First-principles data

Crystal	System	Functional	Remark	Sliding barrier per area ΔE/A [meV/Å²]	Maximum lateral force per unit area during interlayer sliding [MPa]	Monolayer 2D elastic constant C11 [N/m]	Monolayer 2D elastic constant C12 [N/m]
bilayer of BiTeI (I-Bi-Te from the bottom) on BiTeI (Te-Bi-I from the bottom) sliding from AbC AcB to AbC BaC stacking	bottom-up stacking notation, uppercase anions	r2SCAN+rVV10	not checked against measurements	1.008	204	31.5	8.8
bilayer of WSiGeN4 (N-Ge-N-W-N-Si-N from the bottom) on WSiGeN4 (N-Si-N-W-N-Ge-N from the bottom) sliding from AbBcBbA BcCaCcB to AbBcBbA CaAbAaC stacking	bottom-up stacking notation, uppercase anions	r2SCAN+rVV10	not checked against measurements	2.063	617	547.1	160.5